Simulation summary

As1 In3 N1 P1 [P3m1, No. 156] by DFT (LDA) -> average volume per atom 22.1 Å³/atom